First-principles data

O dangling bond (backed by two Hf) with Cl in place of the O near the interface of amorphous HfO2 on monolayer WS2, 1.4 Å into the amorphous HfO2 from interface 2 / r2SCAN+rVV10 (remark: one site in one model; shallow levels aren't counted) / most stable charge state from VBM to CBM of ML WS2: 0.00 e